Simulation summary

At the r²SCAN level, a V_La^{0} center in Ba2La2Se5 (Cmce) (La-rich) shows a defect formation enthalpy ΔHf of 7.89 eV.
According to r²SCAN, a V_N^{0} center in antiperovskite Ni3InN (N-rich) has a defect formation enthalpy ΔHf of 0.54 eV.
At the r²SCAN level, a V_Ga^{0} center in CuAu-I GaAlAs2 (Ga-rich) shows a defect formation enthalpy ΔHf of 4.10 eV.
According to r2SCAN+rVV10, a V_Cd^{0} center in Cd4TeSe3 (Pmm2) (Cd-rich) has a defect formation enthalpy ΔHf of 2.81 eV.
According to r²SCAN, a V_Ni^{0} center in YNi4Pt (Cmmm) (Ni-rich) has a defect formation enthalpy ΔHf of 1.03 eV.
At the r²SCAN level, a neutral O vacancy in Zr6Si2O15 (Cm) (O-rich) shows a defect formation enthalpy ΔHf of 5.98 eV.
At the r²SCAN level, a V_N^{0} center in YHf3N4 (C2/m) (N-rich) shows a defect formation enthalpy ΔHf of 3.87 eV.
According to r²SCAN, a V_C^{0} center in TaNb4C4 (Cm) (C-rich) has a defect formation enthalpy ΔHf of 1.30 eV.
At the r2SCAN+rVV10 level, a V_Se^{0} center in β-CdIn2Se4 (I-4) (Se-rich) shows a defect formation enthalpy ΔHf of 2.29 eV.
According to r2SCAN+rVV10, a neutral Se vacancy in K2ZnSe2 (Ibam) (Se-rich) has a defect formation enthalpy ΔHf of 3.63 eV.
According to r²SCAN, a neutral Pt vacancy in Ni9Pt2Sb (P4/mmm) (Pt-rich) has a defect formation enthalpy ΔHf of 1.91 eV.
According to r²SCAN, a V_Cu^{0} center in Cu2HgIn2S5 (Cm) (Cu-rich) has a defect formation enthalpy ΔHf of 0.67 eV.